{"formula": "Zn3SO2", "sg": "Cmc21", "case": "(110) surface, 15.3 Å film", "xc": "HSE06@PBE", "theoretical band-gap energy [eV]": 3.07}
{"formula": "W3VO8", "sg": "Cm, No. 8", "xc": "PBE+U", "theoretical band-gap energy [eV]": 0.00}